{"formula": "WSi2", "sg": "I4/mmm", "case": "V migration by the vacancy mechanism, on W's site, paired with a vacancy of W, rich limits set by the pure elements or spontaneous vacancies, ignoring other compounds", "xc": "optB86b-vdW on r²SCAN geometries", "remark": "the same calculation in r2SCAN missed its lab check; may not be converged with the cell's size; an upper bound; diffusion in real samples may be far faster", "diffusion activation energy at the equilibrium vacancy concentration under W-rich conditions [eV]": 9.44, "diffusion activation energy at the equilibrium vacancy concentration under Si-rich conditions [eV]": 8.52}
{"formula": "elementary step SiI₃N(CH₃)₂(ad) → N(CH₃)₂(ad) + SiI₃(ad) on HfSi(210) terminated by Si atoms (axis order b < c < a)", "xc": "harmonic transition-state theory on optB88-vdW//rev-vdW-DF2", "remark": "the same calculation in rev-vdW-DF2 missed its lab check on barriers; an adsorbate has partly split; it probably has a faster way to split; only an estimate, as no saddle converged", "lg(k_fwd/s⁻¹) at 200 °C": 10.5, "lg(k_fwd/s⁻¹) at 300 °C": 10.8, "lg(k_fwd/s⁻¹) at 400 °C": 10.9, "log10(k_rev/s⁻¹) at 300 °C, per site at unit coverages": 4.2}
{"formula": "3C-SiC", "sg": "F-43m", "case": "P on Si's site next to a vacancy of Si, 3C polytype, charge 0, Cs symmetry, atom: the defect's P, with 4 C as neighbours", "xc": "HSE06 at r²SCAN's lattice", "remark": "the ground state's spin is unsure", "Einstein frequency along the stiffest axis (all other atoms fixed) [cm^-1]": 532}
{"formula": "Si(100)-(2×1) slab fully F-capped at the dimers, one F per dimer atom", "case": "etch step Br(g) → Br (on its neighbour Si), with the surface's Si-Si parted (the first reaction of Br• near the Si-Si dimer bond of (*Si)2(*SiF)SiF), periodic surface cell, 1.18 nm² in area", "xc": "rev-vdW-DF2//r²SCAN+rVV10", "remark": "r2SCAN+rVV10 missed its lab check on barriers; a barrierless path may exist; a lower path may exist; another bond may react more easily; its electronic state is in doubt; other bonds change too; semilocal DFT tends to lower or remove radicals' barriers; the etchant has already bound at the start; the path was followed in a higher electronic state; the saddle may be that of another motion", "energy barrier from the start of the reaction path [eV]": 0.10}
{"formula": "orthorhombic (Pca2_1) Hf₀.₅Zr₀.₅O₂(001) ferroelectric capacitor with W(110) electrodes at zero bias", "case": "8 cation planes thick, ordered alloy, bcc W strained to fit the film, abrupt single-domain model, polarization counted from cubic fluorite, with Mo in place of all the outermost cations and 1 O added for each outermost cation at its top interface, polarized away from the top interface, at the interface that the polarization points away from", "xc": "r²SCAN+rVV10", "remark": "not checked against measurements; the film reconstructed here", "interfacial separation (outermost film cations to first electrode plane) [angstrom]": 2.90, "buckling of the interfacial electrode plane [angstrom]": 0.29, "Q_Bader/A of the electrode's nearer half [e/nm²]": 9.18, "mean Bader charge on the outermost oxygen atoms of the film [e]": -1.07, "signed distance from the film's outermost cation plane to its outermost oxygen atom (outward positive) [angstrom]": 1.76}
{"formula": "CH₃C(O)₂CHC(C)O(a) → CH₃C(O)₂CHCO(a) + C(a) on the iridium (100) surface", "xc": "RPBE//rev-vdW-DF2", "Ea from the adsorbed reactant [eV]": 1.02}
{"formula": "V_O + 2 H near the a-SiO₂/a-InGaZnO₄ interface", "case": "within non-crystalline InGaZnO₄, 2.2 Å from interface no. 2", "xc": "TASK", "remark": "one site in one model; shallow levels aren't counted; the passivant doesn't stay bonded at the defect; a nearby site is lower; a lower state of another sort isn't counted; includes a wider rearrangement of the stack", "thermodynamically stable charge state with EF at the valence band maximum of amorphous InGaZnO₄ [e]": 4, "equilibrium charge state at EF = EC in a-InGaZnO₄ [e]": 2}
{"formula": "Sn at the Σ5 (310)[001] symmetric tilt grain boundary in bcc W", "case": "one solute atom per 0.79 nm²", "xc": "DFT (r2SCAN)", "remark": "not checked against measurements", "ΔE_seg,FS from substitutional bulk W, minimum-energy site on either fracture surface, negative if bound [eV]": -4.02}
{"formula": "β-Si3N4(0001) with 6.0 NH2 and 6.0 NH per nm²", "case": "C atom (in a molecule with no bond to the surface; bonded to 3 H and C) of intact adsorbed BuOH, coverage 0.67 per nm²", "xc": "HSE06 ΔSCF on r²SCAN+rVV10 geometries", "remark": "its lab check passed, but had no case like this", "binding energy Eb of the carbon 1s level with respect to the vacuum level of the surface without adsorbates (calibrated to one measured line) [eV]": 289.21}
{"formula": "clean monoclinic HfO₂(-111) surface", "case": "surface Hf atom (bonded to 6 O, and to N of the adsorbate; 1.4 Å below the adsorbate-free surface's top heavy atom) beside intact adsorbed trisilylamine, at a coverage of 0.76/nm²", "xc": "HSE06 ΔSCF on r²SCAN+rVV10 geometries", "remark": "its lab check passed, but had no case like this; its calibration, in a metal, may not carry over; at best metastable, as a reacted form is lower; less sure for a transition metal in a compound", "binding energy Eb of the hafnium 4f7/2 level with respect to the vacuum level of the surface without adsorbates (calibrated to one measured line) [eV]": 21.56}
{"formula": "CH3C adsorbed on Al/Cu-terminated θ-CuAl2(101)", "xc": "r²SCAN+rVV10//rev-vdW-DF2", "remark": "the same calculation in rev-vdW-DF2 missed its lab check", "energy of formation from CH₄(g) and H₂(g) [eV]": 2.60}
{"formula": "interstitial B at the coincidence interface of C54 TiSi2(001) with N-terminated wurtzite AlN(000-1)", "case": "1 solute atom/0.79 nm², supercell matching 4:9 surface cells, rotation θ = 0.1°, ε(AlN) = 2.5%, 1.9%, with a < b < c", "xc": "DFT (r2SCAN)", "remark": "this method missed its lab check; an idealized interface, with no sites tried inside the AlN; the fracture surfaces are metastable; may not be fully relaxed; the conductor would break within itself first", "Rice-Wang strengthening energy per solute atom (positive = strengthening, negative = embrittling), solute remaining on the TiSi₂ surface [eV]": 0.87, "change in work of separation per unit area, solute on the TiSi₂ fracture surface [J/m^2]": 0.18}
{"formula": "interstitial N at the metastable form of the coincidence interface of Si-terminated NiSi2(111) with N-terminated TiN(111)", "case": "1 solute per 0.88 nm², 7:12 surface unit cell match, twist angle 10.9°, TiN strain -2.8% and -2.8%", "xc": "DFT (r2SCAN)", "remark": "this method missed its lab check; an idealized interface, with no sites tried inside the TiN; the clean interface may be only metastable; the fracture surfaces are metastable; the conductor would break within itself first", "Rice-Wang strengthening energy per solute atom (positive = strengthening, negative = embrittling), solute remaining on the NiSi₂ surface [eV]": -0.40, "change in work of separation per unit area, solute on the NiSi₂ fracture surface [J/m^2]": -0.07}
{"formula": "monoclinic zirconia", "case": "Ge–Ge complex (Ge_Zr–Ge_Zr), charge 0, atom: Ge with 5 O at 1.83 to 1.95 Å, part of the defect", "xc": "HSE06 ΔSCF on r²SCAN geometries", "remark": "such values missed their lab check", "Ge 2p BE shift referenced to the germanium-on-zirconium defect with charge 0 [eV]": 0.04}
{"formula": "orthorhombic (Pca2_1) HfO₂(111) ferroelectric capacitor with Ru(0001) electrodes at zero bias", "case": "6 cation planes thick, hcp Ru strained to fit the film, abrupt single-domain model, polarization counted from cubic fluorite, with 1/2 F added for each outermost cation at its top interface, polarized away from the top interface, planes counted from the interface that the polarization points away from", "xc": "r²SCAN+rVV10", "remark": "not checked against measurements", "mean cation Bader charge q_Bader in cation plane 1 [e]": 2.64, "mean cation Bader charge q_Bader in cation plane 2 [e]": 2.66, "mean cation Bader charge q_Bader in cation plane 3 [e]": 2.66, "mean cation Bader charge q_Bader in cation plane 4 [e]": 2.66, "mean cation Bader charge q_Bader in cation plane 5 [e]": 2.66, "mean cation Bader charge q_Bader in cation plane 6 [e]": 2.52}
{"formula": "zirconium", "sg": "P6₃/mmc", "case": "Zr-site Sc at an ⟨a⟩ edge dislocation of the prismatic slip system, b = 1/3⟨11-20⟩, ξ ∥ [0001], gliding on (1-100), periodic images of the defect 10.2 Å apart along the line", "xc": "DFT (PBEsol)", "distance between Sc and its closest neighboring atom at the core [angstrom]": 3.08, "Löwdin atomic charge of Sc at the dislocation core [e]": 0.38, "core-centre distance of the minimum-energy site [angstrom]": 4.3, "Voronoi excess volume of its most favourable core site before segregation [%]": 3.7}